interstitial hydrogen near the interface between HfO₂ and Si(001) (0.8 Å into the amorphous HfO2 from interface 2, the lower (001) face of Si against HfO2, bonded to 1 O at charge +1, bonded to 2 Hf at charge -1) was studied in r2SCAN (remark: one site in one model; one charge is only metastable; its rebonding leaves an atom further out short of a bond; the same calculation in HSE06 missed its lab check), where its +1/0 CTL with respect to the VBM of Si equals 1.65 eV.

an O vacancy near the interface in HfO₂/SiO₂/Si(110) (site bound to 2 Si in amorphous SiO₂, 1.2 Å from interface 1, where SiO₂ meets the upper (110) face of silicon) was studied in HISS (remark: one site in one model; one charge is only metastable; the defect moves or rebonds away from this site; not converged with the cell's size; the same calculation in HSE06 missed its lab check), where its +1/0 CTL with respect to the VBM of Si equals -0.82 eV.

a regular Si-Si bond with added NH near the interface of SiO2 on Si(001) (d_int = 0.2 Å (in a-SiO₂, from interface #2)) was studied in r2SCAN (remark: one site in one model; one charge is only metastable; a lower structure may be missing; the same calculation in HSE06 missed its lab check), where its +2/+1 CTL with respect to the VBM of Si equals -0.26 eV, its +2/0 CTL with respect to the VBM of Si equals -0.82 eV and its +1/0 CTL with respect to the VBM of Si equals -1.37 eV.

Within HSE06, a complex of hydrogen with silicon-site phosphorus close to where Si₄O₅N₂ meets (001)-oriented Si (Si side of interface 1, d = 7.7 Å) (remark: one site in one model; a metastable level; its depth differs with its charge; this method missed its lab check) is found to have a +2/+1 CTL with respect to the VBM of Si of 0.44 eV and a +1/0 CTL with respect to the VBM of Si of 0.06 eV.